Calculated properties

- B$_2$H$_6$ adsorbate on a clean GaAs(110) substrate, adsorbed without dissociation, 0.74/nm²: r2SCAN+rVV10 shortest bond from adsorbate H to surface Ga 2.11 Å, largest change in B-H bond length on adsorption 0.021 Å